Simulation summary

r2SCAN+rVV10//rev-vdW-DF2 predicts that Si2H6(ads) → SiH3SiH2(ads) + H(ads) on Rh(111) at a Cl precoverage of 4.0 nm⁻² (1.01 nm² cell) (remark: the same calculation in rev-vdW-DF2 missed its lab check on clean surfaces' barriers; a bond is so stretched that an adsorbate may be little more than its pieces; an adsorbed state may be short-lived; the saddle is mainly another motion than the bond's breaking; the slab's lower magnetic state isn't used; the top lies below the separated reactants or products) has a reverse activation barrier from the separately adsorbed products of 3.75 eV.
r2SCAN+rVV10//rev-vdW-DF2 predicts that the reaction H2* → 2 H* on Mo(110) precovered with 2.9 (CH3)3CN per nm² (1.75 nm² cell) (remark: the same calculation in rev-vdW-DF2 missed its lab check on clean surfaces' barriers) has a reverse activation barrier from the separately adsorbed products of 1.34 eV and a TS energy vs. gas-phase reactant of -0.42 eV.
optB88-vdW//rev-vdW-DF2 predicts that the reaction IrF* → Ir* + F* on Ir(211) precovered with 7.3 CO per nm² (1.09 nm² cell) (remark: the same calculation in rev-vdW-DF2 missed its lab check on clean surfaces' barriers; the layer rearranges into a lower form than its reference; the layer has a lower arrangement that the search missed) has a reverse activation barrier from the separately adsorbed products of 0.22 eV.
RPBE//rev-vdW-DF2 gives the reaction HF* → F* + H* on Ru(0001) precovered with 3.9 CO per nm² (1.02 nm² cell) a reverse activation barrier from the separately adsorbed products of 1.02 eV.
optB88-vdW//rev-vdW-DF2 predicts that the reaction Al(Me-amd)* → Al* + Me-amd* on Al-terminated θ-CuAl2(001) precovered with 10.9 Al per nm² (1.46 nm² cell, Me-amd: N,N'-dimethylacetamidinate) (remark: the same calculation in rev-vdW-DF2 missed its lab check on clean surfaces' barriers; an adsorbed state may be short-lived; the saddle has no imaginary mode on a rigid slab; the surface itself rearranges) has a reverse activation barrier from the separately adsorbed products of 0.76 eV.
optB88-vdW//rev-vdW-DF2 gives the reaction Co(CH3NC(CH3)NCH2)* → Co* + CH3NC(CH3)NCH2* on Co/Si-terminated CoSi(100) precovered with 6.8 SiCl per nm² (1.17 nm² cell) (remark: the same calculation in rev-vdW-DF2 missed its lab check on clean surfaces' barriers; the layer rearranges into a higher form than its reference, and a lower one may exist; an adsorbed state may be short-lived; the layer has a lower arrangement that the search missed; the saddle has no imaginary mode on a rigid slab; the layer rearranges into a lower form than its reference) a reverse activation barrier from the separately adsorbed products of 0.70 eV.